Computed values

Calculations on Bi4Se3S3 (Pmc21) with r²SCAN+rVV10 yield a calculated direct gap Eg^dir of 1.38 eV and a calculated SOC-corrected band gap of 0.87 eV. Calculations on C6H12FeN8O8 (P-1) with r²SCAN+rVV10 (remark: without LO-TO splitting) yield a highest optical phonon frequency at Γ of 3631 cm⁻¹. With DFT (r2SCAN), we obtain for double perovskite lanthanum zinc titanate a frequency of the highest polar LO mode of 660 cm⁻¹. Calculations on holes in orthorhombic-I ZrO2 (Pbca) with r²SCAN with spin–orbit coupling yield a maximum S²σ/τ at 300 K of 15 ×10¹⁰ W/(m K² s), a maximum S²σ/τ at 600 K of 34 ×10¹⁰ W/(m K² s) and a maximum S²σ/τ at 900 K of 43 ×10¹⁰ W/(m K² s).